DFT results

Ag2BaSnSe4(001) deposited on TeO2(100) / r2SCAN+rVV10 with HSE06 band edges / valence band lineup (Ag2BaSnSe4 measured from TeO2): 2.67 eV / conduction band lineup (Ag2BaSnSe4 measured from TeO2): -0.58 eV
GeS(100) deposited on AgAlSe2(110) / r2SCAN+rVV10 with HSE06 band edges / valence band lineup (GeS measured from AgAlSe2): 0.95 eV / conduction band lineup (GeS measured from AgAlSe2): 0.32 eV
HgCdTe2(112) [zincblende (110)] deposited on InGaSb2(112) [zincblende (110)], fit 4 / r2SCAN+rVV10 with HSE06 band edges (remark: not checked against measurements) / valence band lineup (HgCdTe2 measured from InGaSb2): -0.48 eV / conduction band lineup (HgCdTe2 measured from InGaSb2): -0.16 eV
R-3m RbLaSe2(10-14) on Pm-3m Ca3PN(110) / r2SCAN+rVV10 with HSE06 band edges / valence band lineup (RbLaSe2 measured from Ca3PN): -2.68 eV / conduction band lineup (RbLaSe2 measured from Ca3PN): -1.43 eV
I-42d AgInS2(110) on I-42d ZnSnAs2(110) / hybrid DFT (HSE06) (remark: not checked against measurements) / valence band lineup (AgInS2 measured from ZnSnAs2): -0.94 eV / conduction band lineup (AgInS2 measured from ZnSnAs2): -0.14 eV
Ge(100) deposited on SiS2(010) / r2SCAN+rVV10 with HSE06 band edges / valence band lineup (Ge measured from SiS2): 2.75 eV / conduction band lineup (Ge measured from SiS2): -0.46 eV
F-43m ZnSe(100) on Cmcm BaZnOS(010) / r2SCAN+rVV10 with HSE06 band edges / valence band lineup (ZnSe measured from BaZnOS): 1.25 eV / conduction band lineup (ZnSe measured from BaZnOS): 0.21 eV
ZnSnAs2(110) deposited on InGaP2(100) [zincblende (110)] / r2SCAN+rVV10 (remark: not checked against measurements) / valence band lineup (ZnSnAs2 measured from InGaP2): 0.42 eV / conduction band lineup (ZnSnAs2 measured from InGaP2): -0.68 eV
Lu2SiO5(10-1) deposited on GdInO3(10-10) / r2SCAN+rVV10 with HSE06 band edges (remark: 4f levels left out) / valence band lineup (Lu2SiO5 measured from GdInO3): -0.53 eV / conduction band lineup (Lu2SiO5 measured from GdInO3): 2.44 eV
Cs2TeCl6(110) deposited on RbO(001) / r2SCAN+rVV10 with HSE06 band edges / valence band lineup (Cs2TeCl6 measured from RbO): -1.07 eV / conduction band lineup (Cs2TeCl6 measured from RbO): -1.38 eV
K2PtCl4(100) deposited on Ag2O3(110) / r2SCAN+rVV10 with HSE06 band edges / valence band lineup (K2PtCl4 measured from Ag2O3): 0.36 eV / conduction band lineup (K2PtCl4 measured from Ag2O3): 1.73 eV
ZnSb2O6(100) deposited on Ge(100) / r2SCAN+rVV10 with HSE06 band edges / valence band lineup (ZnSb2O6 measured from Ge): -2.68 eV / conduction band lineup (ZnSb2O6 measured from Ge): -0.54 eV